Compound, Case, Functional, Result
NH₃* + F* -> NH₂* + HF* on Rh (100), -, rev-vdW-DF2, N-H distance in the transition state (breaking bond) 1.43 Å; H-F distance in the transition state (forming bond) 1.08 Å; magnitude of the transition state's imaginary frequency (rigid slab) 370 cm-1; net Bader charge on the adsorbate in the transition state -0.43 e; zero-point correction to the forward barrier -0.13 eV
reaction of adsorbed NH₃ with adsorbed F to give adsorbed NH₂ and adsorbed HF on Ru(0001) pre-covered with 11.8 F atoms per nm², 1.02 nm² cell, rev-vdW-DF2, N-H distance in the transition state (breaking bond) 1.72 Å; H-F distance in the transition state (forming bond) 0.96 Å; magnitude of the transition state's imaginary frequency (rigid slab) 36 cm-1; net Bader charge on the adsorbate in the transition state -0.13 e; zero-point correction to the forward barrier -0.11 eV
the reaction NH3* → NH2* + H* on Mo(321) precovered with 2.7 CH2CHCH2 per nm², 1.11 nm² cell, rev-vdW-DF2, N-H distance in the transition state (breaking bond) 1.34 Å; magnitude of the transition state's imaginary frequency (rigid slab) 1296 cm-1; net Bader charge on the adsorbate in the transition state -0.30 e; zero-point correction to the forward barrier -0.17 eV